Calculated properties

Formula	Case	Method	Remark	Desorption energy of the etch product [eV]
sixfold-coordinated site on the α-AlF3 (01-12) surface	reaction Al(C2H5)2* + F* → Al vacancy + AlF(C2H5)2(g) at a top Al atom (originally bonded to 6 F), surface unit cell of 1.92 nm²	r²SCAN+rVV10	not checked against measurements; a state may be metastable	4.08
sixfold-coordinated site on ScF3(100)	reaction Sc(HCOO)2* + F* → Sc vacancy + ScF(HCOO)2(g) at a top Sc atom (originally bonded to 6 F), surface unit cell of 1.62 nm²	rev-vdW-DF2//r²SCAN+rVV10	not checked against measurements; includes a rearrangement of the surface; the vacancy's form may be peculiar to r2SCAN+rVV10	4.61
fluorinated monoclinic HfO2(-111), with 18.3 F per nm²	reaction Hf(PMe3)* + 4 F* → Hf vacancy + HfF4(PMe3)(g) at a top Hf atom (originally bonded to 6 F; already out on the surface, 6.3 Å from its lattice site), in a rebuilt form of the surface, 1.31 nm² cell	ωB97M-V//r²SCAN+rVV10	not checked against measurements; a state may be metastable; the surface has many rebuilt forms, and lower ones may exist; the surface is metastable, as it has a lower form	3.38
β-ZrF4(100) with one added ZrF4 unit	reaction Zr(OCH3)2* + 2 F* → ZrF2(OCH3)2(g) at the added Zr atom (originally bonded to 6 F), surface unit cell of 1.54 nm²	ωB97M-V//r²SCAN+rVV10	not checked against measurements	2.69